According to r²SCAN, P on In's site near the interface of Al2O3 on In-terminated InP(001) (0.9 Å into the InP from interface 1, the upper cation-terminated (001) face of InP against Al2O3, at a site bonded to 3 O + 2 P) (remark: one site in one model; shallow levels aren't counted) has a charge state with the lowest formation energy at every Fermi level in the InP gap of 0.00 e.